titanium disilicide (space group No. 70), Fe diffusing interstitially, c > b > a by RPBE on r²SCAN geometries → magnetic moment of Fe at the transition state 1.46 μ_B
ZnTe (space group F-43m), Fe on Zn's site at the intrinsic stacking fault on (111), charge +1 by DFT (r2SCAN) → magnetic moment of the iron atom on the lattice site closest to the fault 3.68 μ_B, magnetic moment of Fe far from the fault 3.68 μ_B
iridium (space group No. 225), Fe diffusion by exchange with a vacancy, occupying the Ir lattice site, associated with a missing Ir atom by RPBE on r²SCAN geometries → Fe magnetic moment in the lowest-energy configuration 2.61 μ_B